Calculated properties

We ran r2SCAN meta-GGA on Ba3MgSb2O9 (space group P63/mmc) and found that its calculated least direct gap is 3.80 eV.

We ran DD-r2SCANH with spin-orbit coupling on Rb2PdF6 (space group Fm-3m) and found that its excess of the least direct gap over the band gap by DD-r2SCANH is 0.00 eV.

We ran DFT (PBEsol) on anion-initiated GaInAs2 on Ga3InAs4 under +0% strain and found that its size of the barrier's strain is 1.82 %.

We ran PBE on the nickel-decorated Σ3(111) boundary of vanadium and found that its segregation energy is -0.341 eV per solute, its embrittling potency is -0.087 eV per solute, its segregation energy of the least bound solute is -0.341 eV and its boundary expansion is 0.510 Å.